DFT results

With PBEsol, we obtain for Al2Pt4MnCr (space group P4/mmm) (remark: not the ground state; without LO-TO splitting) a highest phonon wavenumber at q = 0 (without LO–TO splitting) of 321 cm⁻¹. Calculations on ZnHgCdTe3 (space group P3m1) with LDA (remark: without LO-TO splitting) yield a highest phonon wavenumber at q = 0 (without LO–TO splitting) of 204 cm⁻¹. Calculations on WRbCsO4 (space group I-4) with CHGNet 0.3.0+D3(BJ) (machine-learned potential) (remark: without LO-TO splitting) yield a highest phonon wavenumber at q = 0 (without LO–TO splitting) of 855 cm⁻¹. Calculations on Fe3GaAl2 (space group P4/mmm) with r2SCAN (remark: doubtful: it relaxed to a cell whose proportions differ from the given one's by over 8%; without LO-TO splitting) yield a highest phonon wavenumber at q = 0 (without LO–TO splitting) of 369 cm⁻¹. Calculations on Al3Co2Ti3 (space group P-62m) with PET-OMat-S (machine-learned potential) (remark: without LO-TO splitting) yield a highest phonon wavenumber at q = 0 (without LO–TO splitting) of 366 cm⁻¹. Calculations on Co2PdSi2 (space group P4/mbm) with MACE-MPA-0 (machine-learned potential) (remark: without LO-TO splitting) yield a highest phonon wavenumber at q = 0 (without LO–TO splitting) of 353 cm⁻¹. With optB88-vdW, we obtain for SnCoCuAg (space group Pmmm) (+1.5% shear strain between [010] and [100]) (remark: without LO-TO splitting) a highest phonon wavenumber at q = 0 (without LO–TO splitting) of 206 cm⁻¹. With Stillinger-Weber (force field), we obtain for Cd6S2Se3Te (space group Cm) (remark: without LO-TO splitting) a highest phonon wavenumber at q = 0 (without LO–TO splitting) of 354 cm⁻¹. With PET-OMat-S (machine-learned potential), we obtain for NiAuS2 (space group P6_3/mmc) (remark: without LO-TO splitting) a highest phonon wavenumber at q = 0 (without LO–TO splitting) of 406 cm⁻¹. With PBEsol, we obtain for Na2I3BrF2 (space group I4mm) (remark: without LO-TO splitting) a highest phonon wavenumber at q = 0 (without LO–TO splitting) of 247 cm⁻¹. Calculations on Cd5Zn3La2 (space group C2) with MACE-MPA-0 (machine-learned potential) (remark: without LO-TO splitting) yield a highest phonon wavenumber at q = 0 (without LO–TO splitting) of 196 cm⁻¹. Calculations on SnWS4 (space group P-6m2) with rev-vdW-DF2 (remark: without LO-TO splitting) yield a highest phonon wavenumber at q = 0 (without LO–TO splitting) of 397 cm⁻¹. Calculations on PbSn2S3 (space group P-3m1) with PET-OMat-S (machine-learned potential) (remark: without LO-TO splitting) yield a highest phonon wavenumber at q = 0 (without LO–TO splitting) of 223 cm⁻¹. Calculations on Sc2TeS (space group R3m) with PET-OMat-S (machine-learned potential) (remark: without LO-TO splitting) yield a highest phonon wavenumber at q = 0 (without LO–TO splitting) of 322 cm⁻¹. Calculations on Ru4Zr2HfGe2Si2 (space group Immm) with PET-OMat-S (machine-learned potential) (remark: without LO-TO splitting) yield a highest phonon wavenumber at q = 0 (without LO–TO splitting) of 417 cm⁻¹. Calculations on Hg2PdTa (space group P4/mmm) with PET-OMat-S (machine-learned potential) (remark: without LO-TO splitting) yield a highest phonon wavenumber at q = 0 (without LO–TO splitting) of 135 cm⁻¹. With PET-MAD-S 1.6+D3(BJ) (machine-learned potential), we obtain for C4H10N2O4 (space group P2_12_12_1) (at 8 GPa) (remark: without LO-TO splitting) a highest phonon wavenumber at q = 0 (without LO–TO splitting) of 3661 cm⁻¹. Calculations on FeV2Ti (space group Immm) with PBEsol (remark: without LO-TO splitting) yield a highest phonon wavenumber at q = 0 (without LO–TO splitting) of 323 cm⁻¹. With PBEsol, we obtain for CoPtSi2 (space group Pmc21) (remark: without LO-TO splitting) a highest phonon wavenumber at q = 0 (without LO–TO splitting) of 439 cm⁻¹. With PBEsol, we obtain for Ni4Hf5Ge (space group P4/mmm) (remark: without LO-TO splitting) a highest phonon wavenumber at q = 0 (without LO–TO splitting) of 200 cm⁻¹. With r2SCAN, we obtain for Os3Cr (space group Pmmn) (remark: without LO-TO splitting) a highest phonon wavenumber at q = 0 (without LO–TO splitting) of 261 cm⁻¹. With PET-OMAD-S (machine-learned potential), we obtain for BaRbP (space group F-43m) (remark: without LO-TO splitting) a highest phonon wavenumber at q = 0 (without LO–TO splitting) of 161 cm⁻¹. Calculations on WLi6O6 (space group R-3) (on the lattice of Li6UO6) with r2SCAN (remark: without LO-TO splitting) yield a highest phonon wavenumber at q = 0 (without LO–TO splitting) of 749 cm⁻¹. Calculations on C3H5NTe2 (space group P-1) with rVV10 (remark: without LO-TO splitting) yield a highest phonon wavenumber at q = 0 (without LO–TO splitting) of 3089 cm⁻¹.